Computed values

| Compound | Space group | System | Theory | Remark | Result | lab value |
|---|---|---|---|---|---|---|
| Ca3PBi | P-6m2, No. 187 | - | PET-OMat-S (machine-learned potential) | - | formation energy -0.78 eV/atom | - |
| ZrTaSiGe | Pm, No. 6 | - | DFT (PBEsol) | - | volume 16.6 Å³/atom | - |
| chalcopyrite copper indium diselenide | I-42d, No. 122 | - | r2SCAN meta-GGA | - | lowest optical phonon at the zone centre (negative if imaginary) 57.58 cm⁻¹ | - |
| Ag4VFe3O8 | P1 | - | PBE+U | - | largest spin moment on one atom 4.300 μB | - |
| Co6HfZr2Si6 | C2/m, No. 12 | (100) in-plane biaxial strain of +2% | DFT (PBE) | - | volume 13.8 Å³/atom | - |
| Ag2CuSn | P2_1/m, No. 11 | (001) in-plane biaxial strain of -2.4% | DFT-LDA | doubtful: the k-mesh, or the interpolation on it, may be too coarse | density of states within about 0.2 eV of the Fermi level 0.261 states/eV per atom | - |
| Al3GaO6 | Cm, No. 8 | (010) in-plane biaxial strain of +3% | DFT (PBE) | - | energy relative to the unstrained cell 20.90 meV/atom; mean in-plane stress, positive in tension 10.67 GPa | - |
| TiWO5 | Pmn21 | - | PET-OMAD-S (machine-learned potential) | - | lowest optical phonon at the zone centre (negative if imaginary) 25.80 cm⁻¹ | - |
| Ti2NbVN4 | R3m, No. 160 | (10-10) in-plane biaxial strain of -3% | MACE-MPA-0 (machine-learned potential) | - | volume 9.4 Å³/atom | - |
| FeCoB | Ima2 | +1.5% biaxial strain in the (001) plane, other dimensions held | DFT-LDA | - | spin polarisation near the Fermi level -28.62 %; largest spin moment on one atom 1.823 μB; energy relative to the unstrained cell 7.210 meV/atom; mean in-plane stress, positive in tension 9.323 GPa | - |
| 2H-silicon carbide | - | (11-20) in-plane biaxial strain of +1% | GFN1-xTB (tight binding) | - | energy relative to the unstrained cell 3.201 meV/atom; mean in-plane stress, positive in tension 4.497 GPa | - |
| Pd2Au3Cu2Si3 | P2/m, No. 10 | - | DFT (PBEsol) | - | density 11.11 g/cm³; mean distance to the nearest neighbour 2.461 Å; lattice constant a 5.860 Å; lattice constant b 2.823 Å; lattice constant c 9.477 Å; β of the conventional cell 104.5 ° | - |
| In2Ge2O7 | Fd-3m | at 6 GPa | DFT (PBEsol) | - | calculated band gap 1.57 eV | In2Ge2O7 (C2/m) at ambient pressure: band gap = 4.43 eV |
| Cs2TlGaF6 | Fm-3m, No. 225 | - | HSE06 hybrid DFT | - | calculated smallest direct gap 6.419 eV | - |
| Si5GeN8 | Pm | +3% biaxial strain in the (001) plane | PBE+D3 | - | hole mass (harmonic mean over directions) 1.020 m_e | - |
| Ni4TiSiO8 | F-43m, No. 216 | - | DFT (PBE) | - | largest spin moment on one atom 1.541 μB | - |